Formula & System & Theory & Remark & Result \\
\hline
amorphous InGaZnO4 & one H2 molecule, at one cell's bottleneck, in a ring of 3 Ga, 1 In and 4 O atoms, centred 1.88 Å from the nearest atom of the undisturbed glass, closest contact H to O 1.95 Å & rev-vdW-DF2 on r²SCAN+rVV10 geometries & not checked against measurements; a learned potential made the glass; for the intact gas, which may also react with the glass & percolation barrier for permeation through the glass, measured from the free gas 1.69 eV; energy barrier for diffusion along the easiest path through the glass (highest point minus lowest-energy site) 1.71 eV \\
α-cristobalite SiO2(101) with an Cl coverage of 4.9 nm⁻² & etch step (*O)3SiCl + H2O(g) → (*O)3Si(OH) + HCl(g) (H2O replacing Cl), 1.63 nm² supercell & ωB97M-V//r²SCAN+rVV10 with a CCSD(T) cluster correction & not checked against measurements & ΔE_ads before reaction (negative if bound) -0.27 eV; reaction energy at infinite separation of both reactants and products -0.22 eV; reaction energy to the adsorbed products, referenced to the separated reactants, excluding desorption -0.45 eV; energy to desorb the gaseous product 0.23 eV \\